Relaxed structures from a DFT study of Os (P63/mmc); in tension along [10-10]

They can include metastable forms, forms that only their symmetry keeps from distorting, and reference structures, such as a clean host or a free molecule. Many lattices were held, and may come from another functional.

The crystal (Os), relaxed in r2SCAN with its tensile strain held at 1% and its other strains free:
{"group": "Cmcm", "cell": {"a": 2.732, "b": 4.79, "c": 4.307}, "sites": [["Os", "4c", 0, 0.3336, 0.75]]}

The crystal (Os), relaxed in r2SCAN with its tensile strain held at 2.5% and its other strains free:
{"group": "Cmcm", "cell": {"a": 2.724, "b": 4.861, "c": 4.293}, "sites": [["Os", "4c", 0, 0.334, 0.75]]}

The crystal (Os), relaxed in r2SCAN with its tensile strain held at 5% and its other strains free:
{"group": "Cmcm", "cell": {"a": 2.713, "b": 4.98, "c": 4.269}, "sites": [["Os", "4c", 0, 0.3348, 0.75]]}

The crystal (Os), relaxed in r2SCAN with its tensile strain held at 7.5% and its other strains free:
{"group": "Cmcm", "cell": {"a": 2.704, "b": 5.098, "c": 4.244}, "sites": [["Os", "4c", 0, 0.165, 0.25]]}

The crystal (Os), relaxed in r2SCAN with its tensile strain held at 10% and its other strains free:
{"group": "Cmcm", "cell": {"a": 2.698, "b": 5.217, "c": 4.216}, "sites": [["Os", "4c", 0, 0.165, 0.75]]}

The crystal (Os), relaxed in r2SCAN with its tensile strain held at 12.5% and its other strains free:
{"group": "Cmcm", "cell": {"a": 2.693, "b": 5.335, "c": 4.186}, "sites": [["Os", "4c", 0, 0.3353, 0.75]]}

The crystal (Os), relaxed in r2SCAN with its tensile strain held at 15% and its other strains free:
{"group": "Cmcm", "cell": {"a": 2.688, "b": 5.454, "c": 4.152}, "sites": [["Os", "4c", 0, 0.3355, 0.75]]}

The crystal (Os), relaxed in r2SCAN with its tensile strain held at 20% and its other strains free:
{"group": "Cmcm", "cell": {"a": 2.685, "b": 5.691, "c": 4.067}, "sites": [["Os", "4c", 0, 0.3355, 0.75]]}

The crystal (Os), relaxed in r2SCAN with its tensile strain held at 17.5% and its other strains free:
{"group": "Cmcm", "cell": {"a": 2.686, "b": 5.573, "c": 4.111}, "sites": [["Os", "4c", 0, 0.3356, 0.75]]}

The crystal (Os), relaxed in PBEsol with its tensile strain held at 1% and its other strains free:
{"group": "Cmcm", "cell": {"a": 2.723, "b": 4.775, "c": 4.299}, "sites": [["Os", "4c", 0, 0.3336, 0.75]]}

The crystal (Os), relaxed in PBEsol with its tensile strain held at 2.5% and its other strains free:
{"group": "Cmcm", "cell": {"a": 2.715, "b": 4.846, "c": 4.285}, "sites": [["Os", "4c", 0, 0.1659, 0.25]]}

The crystal (Os), relaxed in PBEsol with its tensile strain held at 5% and its other strains free:
{"group": "Cmcm", "cell": {"a": 2.704, "b": 4.964, "c": 4.261}, "sites": [["Os", "4c", 0, 0.3349, 0.75]]}

The crystal (Os), relaxed in PBEsol with its tensile strain held at 7.5% and its other strains free:
{"group": "Cmcm", "cell": {"a": 2.695, "b": 5.082, "c": 4.235}, "sites": [["Os", "4c", 0, 0.3351, 0.25]]}

The crystal (Os), relaxed in PBEsol with its tensile strain held at 10% and its other strains free:
{"group": "Cmcm", "cell": {"a": 2.69, "b": 5.2, "c": 4.207}, "sites": [["Os", "4c", 0, 0.3352, 0.25]]}

The crystal (Os), relaxed in PBEsol with its tensile strain held at 12.5% and its other strains free:
{"group": "Cmcm", "cell": {"a": 2.683, "b": 5.319, "c": 4.177}, "sites": [["Os", "4c", 0, 0.3356, 0.75]]}

The crystal (Os), relaxed in PBEsol with its tensile strain held at 15% and its other strains free:
{"group": "Cmcm", "cell": {"a": 2.679, "b": 5.437, "c": 4.143}, "sites": [["Os", "4c", 0, 0.3359, 0.75]]}

The crystal (Os), relaxed in PBEsol with its tensile strain held at 20% and its other strains free:
{"group": "Cmcm", "cell": {"a": 2.675, "b": 5.673, "c": 4.058}, "sites": [["Os", "4c", 0, 0.3361, 0.75]]}

The crystal (Os), relaxed in PBEsol with its tensile strain held at 17.5% and its other strains free:
{"group": "Cmcm", "cell": {"a": 2.677, "b": 5.555, "c": 4.102}, "sites": [["Os", "4c", 0, 0.164, 0.25]]}

The crystal (Os), relaxed in RPBE with its tensile strain held at 1% and its other strains free:
{"group": "Cmcm", "cell": {"a": 2.759, "b": 4.837, "c": 4.351}, "sites": [["Os", "4c", 0, 0.3336, 0.25]]}

The crystal (Os), relaxed in RPBE with its tensile strain held at 2.5% and its other strains free:
{"group": "Cmcm", "cell": {"a": 2.751, "b": 4.909, "c": 4.338}, "sites": [["Os", "4c", 0, 0.334, 0.25]]}

The crystal (Os), relaxed in RPBE with its tensile strain held at 5% and its other strains free:
{"group": "Cmcm", "cell": {"a": 2.74, "b": 5.028, "c": 4.314}, "sites": [["Os", "4c", 0, 0.3347, 0.25]]}

The crystal (Os), relaxed in RPBE with its tensile strain held at 7.5% and its other strains free:
{"group": "Cmcm", "cell": {"a": 2.731, "b": 5.148, "c": 4.288}, "sites": [["Os", "4c", 0, 0.1651, 0.25]]}

The crystal (Os), relaxed in RPBE with its tensile strain held at 10% and its other strains free:
{"group": "Cmcm", "cell": {"a": 2.725, "b": 5.268, "c": 4.26}, "sites": [["Os", "4c", 0, 0.3349, 0.25]]}

The crystal (Os), relaxed in RPBE with its tensile strain held at 12.5% and its other strains free:
{"group": "Cmcm", "cell": {"a": 2.72, "b": 5.388, "c": 4.23}, "sites": [["Os", "4c", 0, 0.3351, 0.25]]}

The crystal (Os), relaxed in RPBE with its tensile strain held at 15% and its other strains free:
{"group": "Cmcm", "cell": {"a": 2.716, "b": 5.507, "c": 4.196}, "sites": [["Os", "4c", 0, 0.1648, 0.75]]}

The crystal (Os), relaxed in RPBE with its tensile strain held at 20% and its other strains free:
{"group": "Cmcm", "cell": {"a": 2.712, "b": 5.747, "c": 4.112}, "sites": [["Os", "4c", 0, 0.3352, 0.25]]}

The crystal (Os), relaxed in RPBE with its tensile strain held at 17.5% and its other strains free:
{"group": "Cmcm", "cell": {"a": 2.713, "b": 5.627, "c": 4.155}, "sites": [["Os", "4c", 0, 0.3352, 0.25]]}

The crystal (Os), relaxed in RPBE with its tensile strain held at 16.25% and its other strains free:
{"group": "Cmcm", "cell": {"a": 2.714, "b": 5.567, "c": 4.176}, "sites": [["Os", "4c", 0, 0.1648, 0.25]]}
